Task: estimate the hybrid DFT (HSE06) result for a (010)-oriented Sc₆Cu₅Zn surface in Cmmm (6.8 Å film) (remark: doubtful).
Answer: density of states within about 0.2 eV of the Fermi level 0.599 states/eV per atom

Q: What does hybrid DFT (HSE06) give for neutral Sc on the Sr site in Sr₂ScTiO₆ in C2/m (30-atom cell)?
A: The density of states within about 0.4 eV of the Fermi level is 0.080 states/eV per atom, the spin polarisation near the Fermi level is -51.84 %, the net spin moment of the cell is 2 μB and the largest spin moment on one atom is 0.582 μB.

Q: What does DFT-PBEsol give for YHf₂Zr₃N₆ in C2/m?
A: The elastic Debye temperature is 597.6 K.

Q: What does HSE12 give for the neutral Se vacancy (site 3 of 4) in W₃VS₄Se₄ in P3m1 (36-atom cell)?
A: The net spin moment of the cell is 3.121 μB and the largest spin moment on one atom is 1.196 μB.

Q: What does DFT (r2SCAN) give for RuNi₄Al₅ in P4/mmm?
A: The lattice constant a is 2.918 Å and the lattice constant c is 14.21 Å.

Task: estimate the DFT-PBEsol result for LaCoC in P2₁/c.
Answer: density of states within about 0.4 eV of the Fermi level 0.545 states/eV per atom, shear modulus (Hill average) 44.99 GPa, Young's modulus (Hill average) 120.9 GPa, Poisson's ratio (Hill average) 0.344, longitudinal speed of sound in a polycrystal 4.955 km/s and transverse speed of sound in a polycrystal 2.417 km/s

Q: What does DFT (LDA) give for a neutral Sb interstitial in B₆P₂AsSb₃ in P3m1 (48-atom cell, from the pure elements) (remark: doubtful: it includes the strain energy of another functional's geometry)?
A: The defect formation energy is 6.23 eV.

Q: What does optPBE-vdW give for a (101)-oriented Ni₄Zn surface in I4/m (8.9 Å film)?
A: The density of states within about 0.2 eV of the Fermi level is 1.406 states/eV per atom, the spin polarisation near the Fermi level is -62.01 % and the largest spin moment on one atom is 0.525 μB.

Q: What does r2SCAN+SOC give for Cs₂TiClBr₅ in I4mm?
A: The hole mass (harmonic mean over directions) is 1.533 m_e.

Q: What does DFT (r2SCAN) give for Ge-site Fe in orthorhombic copper metagermanate (1 in 6) (remark: not the ground state)?
A: The net spin moment of the cell is 10 μB and the largest spin moment on one atom is 3.805 μB.

Task: estimate the HISS result for the (11-20) surface of Pr2O2S in P-3m1 (3.9 Å film).
Answer: net moment 0.80 μB per atom

Task: estimate the hybrid DFT (HSE06) result for a (110)-oriented Y₂ZnAl surface in Fm3̄m (7.5 Å film).
Answer: work function 3.74 eV

Q: What does MS1 give for a (001)-oriented film of Lu₂ZrO₅ (about 11 Å thick (on the ordered crystal's own axes), with La for the outermost Lu)?
A: The electron affinity is 0.66 eV.

Task: estimate the r2SCAN+SOC result for a (110)-oriented HgTl surface in Pm3̄m (10.6 Å film).
Answer: surface energy 0.28 J/m²

Task: estimate the SG4 result for Zn-site In in Ta₂MoZn in P4/mmm (1 in 8) (remark: doubtful: it includes the strain energy of another functional's geometry).
Answer: substitution energy 0.54 eV

Task: estimate the PET-OMat-S (machine-learned potential) result for Zr-site Ti in ZrNbRu₂ in P4/mmm (1 in 8).
Answer: substitution energy -0.12 eV

Task: estimate the DFT (r2SCAN) result for the neutral Hf vacancy in HfCu₄Zn in F4̄3m (24-atom cell, from the pure elements).
Answer: defect formation energy 2.64 eV

Q: What does DFT (r2SCAN) give for a neutral Ga-on-Pd antisite in LaPdGaN in P4/nmm (32-atom cell)?
A: The mean outward shift of the defect site's first shell of neighbours is 0.006 Å and the largest shift of a host atom is 0.091 Å.

Q: What does DFT-PBEsol give for a (100)-oriented Hf₂CN surface in P4/nmm (4.8 Å film)?
A: The work function is 3.56 eV.

Task: estimate the DFT-PBEsol result for the neutral Te vacancy (site 3 of 4) in Cd₄Hg₃Se₃Te₄ in Cm (42-atom cell, from the pure elements) (remark: doubtful: it relaxed to a cell whose proportions differ from the given one's by over 8%).
Answer: defect formation energy 1.45 eV

Task: estimate the hybrid DFT (HSE06) result for the (110) surface of WN in Pm-3m (9.6 Å film) (remark: doubtful: it includes the strain energy of another functional's geometry).
Answer: surface energy 3.66 J/m²

Task: estimate the DFT-PBEsol result for a (110)-oriented MgZr₂Mo surface in P4/mmm (9.6 Å film).
Answer: surface energy 1.75 J/m²

Q: What does hybrid DFT (HSE06) give for In-site Ge (next to 8 In and 4 Y) in YScIn₆ in P4/mmm (1 in 24)?
A: The substitution energy is 0.12 eV.

Q: What does DFT (r2SCAN) give for C-site As (site 4 of 7) in GeSi₇C₇Sn in R3m (14.3% As)?
A: The lattice constant a is 3.265 Å, the lattice constant c is 68.07 Å, the mean distance from the doped site to its 4 nearest neighbours is 2.314 Å and the change in volume per atom is 9.191 %.